Simulation summary

A Zn dopant on an In site complexed with a N dopant on an O site in bixbyite In₂O₃ (Ia3̄) (charge +3, spin 1/2, on the In site with 6 O at a mean 2.19 Å, about C1 symmetry, nucleus: In with 6 O at 2.11 to 2.36 Å, 3.43 Å from the atom with the most spin) was studied in r2SCAN on HSE06 geometries (remark: the isotropic part lacks core polarization), where its isotropic part of the ¹¹⁵In hyperfine interaction equals 43.8 MHz and its axial component of the ¹¹⁵In hyperfine tensor, (A∥ − a_iso)/2 equals 3.98 MHz. An Ir dopant on a Si site in orthorhombic ZrSi₂ (Cmcm) (the lowest of the inequivalent sites, rich limits set by the pure elements or spontaneous vacancies, ignoring other compounds) was studied in RPBE on r2SCAN geometries (remark: not checked against measurements), where its solution energy of Ir under Zr-rich conditions, relative to bulk Ir equals -1.05 eV and its solution energy of Ir under Si-rich conditions, relative to bulk Ir equals -0.22 eV. Within r2SCAN+rVV10 on rev-vdW-DF2 geometries, an ordered monolayer of the phosphonic acid C4H11O3P (R-PO(OH)2 → RPO3H* + H*, R = butyl, H* on a surface anion) on clean β-Ga₂O₃(010) (2.91 molecules per nm², 2 per cell) (remark: this kind of calculation missed its lab check; such changes were mostly too negative; protons moved, so the layer isn't quite the equation's product; includes a rearrangement of the surface) is found to have a ΔΦ (vacuum level shift, no band bending) of -0.89 eV. AlI on the Al-terminated (110) surface of D0₂₃ ZrAl₃ was studied in rev-vdW-DF2 (remark: this method missed its lab check), where its adsorption energy (negative values indicate binding) equals -2.03 eV and its ΔEf (vs. Al(s), HI(g), H₂(g)) equals -1.54 eV. Within PBEsol on HSE06 geometries, Cu at an interstitial site complexed with a N dopant on an O site in monoclinic HfO₂ (P2₁/c) (charge -1, spin 1/2, on the O site with 4 Hf at a mean 2.20 Å, about C1 symmetry, nucleus: O with 1 Cu at 1.97 Å and 3 Hf at 2.10 to 2.20 Å, 1.97 Å from the atom with the most spin) (remark: this charge is never the stable one) is found to have a Fermi contact hyperfine coupling a_iso of ¹⁷O of -19.1 MHz, an electron–nuclear dipolar coupling constant T for ¹⁷O (A∥ = A_iso + 2T) of -10.1 MHz, a ¹⁷O CQ of -2.19 MHz and a Voronoi spin population of the atom of 0.065 electrons. Within DFT-r2SCAN, an O atom (bonded to 2 In and 1 Zn; 3.48 Å from the defect) at an O vacancy (charge +2; the missing O was bonded to 2 In, 1 Ga and 1 Zn; nearest metals In at 2.1 Å, Zn at 2.3 Å, Ga at 2.5 Å, In at 2.7 Å and In at 3.4 Å) in a-InGaZnO (In:Ga:Zn = 4:2:3) (remark: not checked against measurements; a learned potential made the glass; without the cell's charged background, about 0.2 eV higher per unit of positive charge; with the core hole its sign may differ) is found to have a ΔEB(O 1s, initial state) with respect to the pristine-film O average of -0.06 eV and an initial-state ΔBE(O 1s) vs. the same atom without the defect of 0.13 eV. Within G0W0@ωB97X-D3(BJ)//ωB97X-D3(BJ), gaseous MoO2Cl(OtBu) (name: (tert-butoxo)chlorodioxomolybdenum) (remark: not checked against measurements) is found to have an electron binding energy of occupied level 1, numbered downward from the highest with degenerate levels taken together of 11.2 eV, an electron binding energy of occupied level 2, numbered downward from the highest with degenerate levels taken together of 11.4 eV, an electron binding energy of occupied level 3, numbered downward from the highest with degenerate levels taken together of 11.5 eV, an electron binding energy of occupied level 4, numbered downward from the highest with degenerate levels taken together of 11.9 eV, an electron binding energy of occupied level 5, numbered downward from the highest with degenerate levels taken together of 12.6 eV and an electron binding energy of occupied level 6, numbered downward from the highest with degenerate levels taken together of 13.2 eV. A recoiling Si atom in SiO2 (α-quartz structure, bonded to 4 O, 180-atom cell at 0 K, kicked about 3° off [10-10], 50° from pointing at a bonded neighbour, on a line that passes 1.0 Å from the O atom 4.0 Å ahead, one trajectory after a recoil of 35.7 eV) was studied in r2SCAN molecular dynamics, where its potential energy increase ΔU with respect to the ideal lattice after 37.56 fs equals 26.70 eV, its potential energy increase ΔU with respect to the ideal lattice after 56.36 fs equals 24.89 eV, its potential energy increase ΔU with respect to the ideal lattice after 82.23 fs equals 23.12 eV, its potential energy increase ΔU with respect to the ideal lattice after 124.34 fs equals 19.36 eV, its potential energy increase ΔU with respect to the ideal lattice after 185.31 fs equals 18.30 eV and its potential energy increase ΔU with respect to the ideal lattice after 276.85 fs equals 15.51 eV. An In atom (neighbours O at 2.08, 2.13, 2.22, 2.26, 2.27 and 2.58 Å; nearest metal In at 3.17 Å; 2.59 Å from the defect) at interstitial H (charge +1; as a hydroxyl; nearest metals Ga at 2.4 Å, Zn at 2.4 Å, Zn at 2.6 Å, In at 2.6 Å and In at 2.7 Å) in amorphous In-Ga-Zn oxide (In:Ga:Zn = 3:2:1) was studied in LAK on r2SCAN geometries (remark: such values missed their lab check, which had only other elements; a learned potential made the glass), where its C_Q (e²qQ/h) of ¹¹⁵In equals -228 MHz and its asymmetry ηQ of the quadrupole coupling tensor equals 0.88. H₂ adsorbed on the clean Al(111) surface (coverage 0.91 per nm², intact) was studied in r2SCAN+rVV10 (remark: some Bader basins are ill defined), where its adsorbate charge state from Bader charge analysis (net charge, electron gain negative) equals -0.01 e. Within DFT-HSE06, an Y dopant on an Al site complexed with a Ca dopant on an Al site in corundum (Al₂O₃) (charge 0, spin 1/2, about C1 symmetry, nucleus: O with 3 Al at 1.87 to 1.98 Å and 1 Ca at 2.47 Å, with the most spin) is found to have a Fermi contact hyperfine coupling a_iso of ¹⁷O of -49.4 MHz, an electron–nuclear dipolar coupling constant T for ¹⁷O (A∥ = A_iso + 2T) of -100 MHz, a ¹⁷O CQ of -10.0 MHz, an asymmetry of the EFG tensor of 0.26, a Voronoi spin population of the atom of 0.622 electrons and a s-projected spin magnetization within the atom's PAW sphere of 0.011 electrons. Within PBEsol (partly with r2SCAN force constants) + T-matrix, a Cr dopant on an In site in ZB InAs (charge +1, 2 unpaired electrons) (remark: not checked against measurements; the defect's scattering is probably a little low; a charged defect's resonance can depend on the cell's size; leaves out scattering by the defect's spin or reorientation; the host's gap nearly or wholly closes in this functional; sensitive to a small gap between the defect's levels) is found to have a lowest frequency of resonant phonon scattering, identified from phase shifts, sharp or broad of 2.2 THz.